amorphous InGaZnO4, O atom (bonded to 2 Ga and 1 Zn; 3.54 Å from the defect) at an O vacancy (charge 0; the missing O was bonded to 1 In, 1 Ga and 2 Zn; nearest metals In at 1.7 Å, Zn at 1.9 Å, Zn at 2.1 Å, Ga at 2.6 Å and In at 3.3 Å) | HSE06 on r2SCAN geometries (remark: such values missed their lab check; a learned potential made the glass) | oxygen-17 quadrupolar coupling C_Q: 3.44 MHz